First-principles data

DFT (r2SCAN) run on Ba7SiN6 [Pbcn, orthorhombic] finished: Ba 5p PDOS per atom integrated over occupied states = 5.9, centroid of the occupied Ba 5p PDOS (E_VBM = 0) = -12.65 eV, Si 3p PDOS per atom integrated over occupied states = 1.3, centroid of the occupied Si 3p PDOS (E_VBM = 0) = -3.95 eV, N 2p PDOS per atom integrated over occupied states = 4.7, centroid of the occupied N 2p PDOS (E_VBM = 0) = -1.19 eV